First-principles data

Task: estimate the PBEsol result for CuNiLi₂O₄ (#74).
Answer: density of states within about 0.4 eV of the Fermi level 0.399 states/eV per atom, largest spin moment on one atom 0.383 μB and energy relative to the I-4m2 structure 7.85 meV/atom

Q: What does PBEsol give for La2PbSnS6 (P21/c) (-3.6% uniaxial strain along [100])?
A: The density of states within about 0.4 eV of the Fermi level is 0.220 states/eV per atom, the energy relative to the unstrained cell is 4.820 meV/atom and the uniaxial stress, positive in tension is -1.692 GPa.

Q: What does PBEsol give for Sn₂CoAu (#156) (+1% (0001) biaxial strain) (remark: doubtful: the average over energy may be far from the value at the Fermi level itself, and can even change the other way)?
A: The density of states within about 0.4 eV of the Fermi level is 0.680 states/eV per atom.

Q: What does LDA give for In₂GaAs₃ (#63)?
A: The density of states within about 0.4 eV of the Fermi level is 0.496 states/eV per atom.